{"compound": "P3121 AlPO4(10-10) on C2/c Nb2O5(100)", "method": "r2SCAN+rVV10 with HSE06 band edges", "valence band offset (AlPO4 relative to Nb2O5) [eV]": -3.06, "conduction band offset (AlPO4 relative to Nb2O5) [eV]": 0.674}
{"compound": "Fm-3m barium fluoride (110) on top of R-3m KLaO2(10-14), fit 3", "method": "r2SCAN+rVV10 with HSE06 band edges", "valence band offset (BaF2 relative to KLaO2) [eV]": -3.63, "conduction band offset (BaF2 relative to KLaO2) [eV]": 0.0748}
{"compound": "Fm-3m calcium fluoride (110) on top of Pca21 Bi2MoO6(120)", "method": "r2SCAN+rVV10 with HSE06 band edges", "valence band offset (CaF2 relative to Bi2MoO6) [eV]": -2.48, "conduction band offset (CaF2 relative to Bi2MoO6) [eV]": 3.97}
{"compound": "Fm-3m lithium iodide (100) on top of F-43m titanium cobalt antimonide (100)", "method": "r2SCAN+rVV10 with HSE06 band edges", "valence band offset (LiI relative to TiCoSb) [eV]": -2.58, "conduction band offset (LiI relative to TiCoSb) [eV]": 0.984}
{"compound": "P-3m1 magnesium iodide (0001) on top of P63/mmc molybdenum ditelluride (0001)", "method": "r2SCAN+rVV10 with HSE06 band edges", "valence band offset (MgI2 relative to MoTe2) [eV]": -1.60, "conduction band offset (MgI2 relative to MoTe2) [eV]": 1.33}
{"compound": "Fm-3m LiF(100) on P-3m1 SrZn2P2(10-11)", "method": "r2SCAN+rVV10 with HSE06 band edges", "valence band offset (LiF relative to SrZn2P2) [eV]": -6.12, "conduction band offset (LiF relative to SrZn2P2) [eV]": 4.28}
{"compound": "I-42d silica(101) on top of Immm CsS(011)", "method": "r2SCAN+rVV10 with HSE06 band edges", "valence band offset (SiO2 relative to CsS) [eV]": -5.70, "conduction band offset (SiO2 relative to CsS) [eV]": -0.576}
{"compound": "Fm-3m strontium oxide (100) on top of R3c BiAlO3(11-20)", "method": "r2SCAN+rVV10 with HSE06 band edges", "valence band offset (SrO relative to BiAlO3) [eV]": 0.162, "conduction band offset (SrO relative to BiAlO3) [eV]": 1.26}